Simulation summary

With r2SCAN+rVV10, we obtain for a surface O atom (bonded to 2 Si, and to Zr of the adsorbate; 0.7 Å below the adsorbate-free surface's top heavy atom) beside intact adsorbed Zr(NMe2)4 on dried a-SiO$_2$ slab with a free OH coverage of 1.4 nm⁻² and strained Si exposed at the surface (coverage 0.69 per nm²) (remark: one small patch, and a learned potential made the glass; the surface is metastable, as it has a lower form) a length of the shortest oxygen–silicon bond of 1.69 Å, a distance from O to its farthest bonded Si neighbor of 1.94 Å and an O(surface)-Zr(adsorbate) bond distance of 2.07 Å.